Computed values

We ran harmonic transition-state theory on rev-vdW-DF2 on the elementary step Ir(CH2CHCH2)2* → Ir(CH2CHCH2)(CH2CCH2)* + H* on the Si-terminated (011) surface of IrSi (axes b < a < c) (remark: this method missed its lab check on barriers) and found that its log10 kf(200 °C) in s⁻¹ is 5.0, its log10 kf(300 °C) in s⁻¹ is 6.5, its log10 kf(400 °C) in s⁻¹ is 7.6 and its log10 kb (s⁻¹ per site, unit coverages) at 300 °C is 2.4.